We ran PBEsol on Si: the Si(001) surface with 1 Al and 3 N added, structure dd8186 and found that its energy relative to the initial configuration is -1.01 eV.
When HfO2: polar orthorhombic HfO2 with 1 N, 1 Ti and 1 H added, and 1 Hf and 2 O removed, in charge state +2, structure b661fc is calculated with DFT-r2SCAN, the energy relative to the initial configuration is -1.29 eV.
We ran DFT-r2SCAN on SiC: 4H-SiC with 2 C and 1 O added, and 1 Si removed, in charge state −1, structure 91a68a and found that its energy relative to the initial configuration is -15.80 eV.
We ran PBEsol on TiN: the TiN(001) surface with 1 Cl, 1 O and 1 Ti added, structure 3016f4 and found that its energy relative to the initial configuration is 0.47 eV.